Computed values

Within r2SCAN, Mo1 O6 Ru1 Sc1 (P-42₁m) is found to have an energy by which FM order is favored over the best competing order of -16 meV per magnetic atom.

Within r²SCAN+U, Mg1 Ni1 O2 (Pnnm) is found to have an energy by which FM order is favored over the best competing order of -59 meV per magnetic atom.

K7Mg3Os2Ta2O12F9 (P4/nmm) was studied in r²SCAN+rVV10, where its energy by which FM order is favored over the best competing order equals -173 meV per magnetic atom.

Ni1 O4 Si1 (C2/m) was studied in r²SCAN+U, where its energy by which FM order is favored over the best competing order equals -1 meV per magnetic atom.

Cr1 In1 S5 Zn2 (P3m1) was studied in r²SCAN+rVV10, where its energy by which FM order is favored over the best competing order equals -3 meV per magnetic atom.

Within r2SCAN, Gd2 Ir1 O5 (C2/m) is found to have an energy by which FM order is favored over the best competing order of -4 meV per magnetic atom.

Nb1 Ni2 O6 Sc1 (P-1) was studied in r²SCAN+U, where its energy by which FM order is favored over the best competing order equals -86 meV per magnetic atom.

B4 Fe2 V1 (Immm) was studied in r2SCAN, where its energy by which FM order is favored over the best competing order equals -21 meV per magnetic atom.